Simulation summary

* monoclinic Cu9Ag2Ca [C2/m, #12], O_i (q = 0), supercell size: 36 atoms: BEEF-vdW average DOS within approximately ±0.4 eV of the Fermi level 0.302 states/eV per atom
* orthorhombic Pb2PtCaO6 [Cmmm, #65]: r2SCAN+SOC average DOS within approximately ±0.4 eV of the Fermi level 0.230 states/eV per atom
* tetragonal NiPdGe [P4/nmm, #129], Ga_Ni, Ga doping level: 12.5%: PBEsol average DOS within approximately ±0.4 eV of the Fermi level 0.417 states/eV per atom
* tetragonal Sn7Ni5 [I4mm, #107], Bi_Sn (site 3 of 3), 1 of 21 replaced: SG4 average DOS within approximately ±0.4 eV of the Fermi level 0.465 states/eV per atom
* tetragonal In2AuTi [P4/mmm, #123], v_Au (q = 0), supercell size: 32 atoms: HSE06 average DOS within approximately ±0.4 eV of the Fermi level 0.481 states/eV per atom
* tetragonal Al2Fe3Ti [P4/mmm, #123], Al_Ti (q = 0), supercell size: 24 atoms: HSE06 average DOS within approximately ±0.4 eV of the Fermi level 0.225 states/eV per atom, spin polarisation near the Fermi level -23.85 %, total magnetization of the cell 9.954 μ_B, maximum local spin moment 2.395 μ_B
* V3Ni [Pm-3n]: r²SCAN average DOS within approximately ±0.4 eV of the Fermi level 1.281 states/eV per atom
* triclinic Sn2TaS4Se2 [P1, #1], v_Sn (q = 0) (next to 3 S and 3 Se), supercell size: 36 atoms: r²SCAN average DOS within approximately ±0.4 eV of the Fermi level 0.125 states/eV per atom
* trigonal GaBa6Sb2 [P31m, #157]: PBEsol average DOS within approximately ±0.4 eV of the Fermi level 0.982 states/eV per atom
* trigonal Sn3TiS6Te2 [P3m1, #156]: rVV10 (remark: doubtful) average DOS within approximately ±0.4 eV of the Fermi level 0.332 states/eV per atom
* triclinic Al6GaP3As4 [P-1, #2]: LDA average DOS within approximately ±0.4 eV of the Fermi level 0.375 states/eV per atom
* orthorhombic FeB [Cmcm, #63], Mg_Fe, 1 of 12 replaced: r²SCAN average DOS within approximately ±0.4 eV of the Fermi level 0.463 states/eV per atom, spin polarisation near the Fermi level -41.39 %, total magnetization of the cell 20.43 μ_B, maximum local spin moment 2.196 μ_B
* monoclinic Sn7Fe2La3 [P2/m, #10], Ba_La (next to 4 Fe and 10 Sn), 1 of 6 replaced: HSE06 average DOS within approximately ±0.4 eV of the Fermi level 0.403 states/eV per atom, spin polarisation near the Fermi level -28.39 %, total magnetization of the cell 9.837 μ_B, maximum local spin moment 2.810 μ_B
* monoclinic AgSbSe3 [C2/m, #12], v_Sb (q = 0), supercell size: 30 atoms: vdW-DF2 average DOS within approximately ±0.4 eV of the Fermi level 0.497 states/eV per atom
* tetragonal ordered Ag3In0.5Al0.5 [P4/mmm, #123], Pb_Ag (next to 8 Ag, 2 Al and 2 In), 1 of 24 replaced: r²SCAN average DOS within approximately ±0.4 eV of the Fermi level 0.276 states/eV per atom
* cubic AlV3 [Pm-3n, #223], In_Al, In doping level: 25%: HSE03+SOC average DOS within approximately ±0.4 eV of the Fermi level 1.036 states/eV per atom